With PBE+D4, we obtain for BiSe in Fm-3m (at 1 GPa) an electronic density of states near the Fermi level (within about 0.2 eV) of 0.717 states/eV per atom and an average band velocity magnitude at EF of 9.997 10⁵ m/s.
With DFT-LDA, we obtain for In2TeSe in R3m a mean atomic volume of 31.2 A^3/atom.